DFT results

[DFT (r2SCAN)] orthorhombic CoSi (Pnma, No. 62), (100) slab, 7.9 Å thick film: electron work function = 4.92 eV; vs expt.: CoSi (P213): work function 4.87 eV (polycrystal)
[DFT (r2SCAN)] TbTi2Ga4 (I4/mmm), (101) surface, 8.4 Å film (remark: doubtful: the cell isn't fully relaxed): electron work function = 4.44 eV
[HSE12s] RuIr2Cu2Al4 (I-4m2), (100) surface, 8.1 Å film: electron work function = 3.92 eV
[hybrid DFT (HSE06)] tetragonal RhPd3 (I4/mmm, No. 139), (100) slab, 5.8 Å thick film (remark: doubtful): electron work function = 4.79 eV